Calculated properties

When Si: the Si(001) surface with 1 Cl and 2 H added, structure eaa5bb is calculated with r2SCAN, the relative energy (starting structure = 0) is -1.50 eV.
We ran r2SCAN on Ca5Se8Y2 in No. 71 (metal: Ca) and found that its onset voltage of reduction relative to calcium is 0.94 V, its Ca capacity of the first reduction step is 40 mAh/g, its oxidative stability limit versus calcium is 2.32 V and its first-step Ca extraction capacity is 265 mAh/g.
When GeRh2Sc in No. 139 is calculated with r2SCAN, the magnetization M is 0.00 Bohr magnetons per atom.
When BeLiN in No. 129 is calculated with r2SCAN, the formation energy per atom is -0.97 eV atom⁻¹.
When CaCl2SeSr in No. 156 is calculated with G0W0@r²SCAN, the lowest direct E_g^QP (G0W0 from r2SCAN) is 5.91 eV and the difference between the direct and fundamental band gaps (G0W0 from r2SCAN) is 0.19 eV.
When Mn2NiGe2 in P-6m2 is calculated with r2SCAN, the atomic volume is 14.8 Å³ per atom.
When AlCu2I3Te in No. 8 is calculated with HSE06+D3, the computed direct gap E_g^dir is 2.54 eV, the mass density is 5.39 g/cm^3 and the decomposition energy (negative if stable) is 35 meV per atom.
We ran PBE on NiY in No. 221 and found that its magnetization M is 0.00 Bohr magnetons per atom.